r2SCAN meta-GGA run on tetragonal Sc₃Cu₂Ga in P4/mmm finished: width of the hyperbolic region = 0.00 eV, average imaginary part of the interband relative permittivity (800–2500 nm) = 23
r2SCAN meta-GGA run on Ti2VGe in P4/mmm finished: Ti–V nearest-neighbor distance = 2.73 angstrom, Ti–Ge nearest-neighbor distance = 2.74 angstrom